Calculated properties

The reaction [C4H9S]* + HfCp(OMe)3 → OMe* + [C4H9S]Hf(C5H5)(OMe)2 (HfCp(OMe)3 = (cyclopentadienyl)trimethoxohafnium) at a full inhibitor layer of butanethiol (bound by BuSH + OH* → C4H9S* + H2O; 3.3 per nm²) on amorphous HfO2 with 6.7 OH per nm² (1.19 nm² cell, gas at 10 Pa) was studied in transition-state theory on ωB97M-V//r²SCAN+rVV10 (remark: not checked against measurements; from a constrained structure, not a true saddle; one patch of a glass that a learned potential made; with estimated vibrations), where its log k (base 10, k in s⁻¹) for the surface reaction from the adsorbed state at 250 °C equals 7.3 and its log10 γ (γ = reaction probability per collision) at 250 °C equals -4.1.

Within rev-vdW-DF2//r²SCAN+rVV10, the reaction O-H* + Cu(dmap)2 → O-Cu(dmap)* + Hdmap (Cu(dmap)2 = bis(1-dimethylamino-2-propoxo)copper) at a full inhibitor layer of (dimethylamino)trimethylsilane (bound by SiMe3(NMe2) + H* → SiC3H9* + C2H7N; 2.8 per nm²), less one molecule per cell, on amorphous SiO2 with 4.1 OH per nm² (1.45 nm² cell) (remark: not checked against measurements; an unconfirmed saddle; one patch of a glass that a learned potential made; the slab has a lower form) is found to have an apparent barrier (transition state vs. separated reactants) of 0.08 eV and an activation energy from the adsorbed state of 1.05 eV.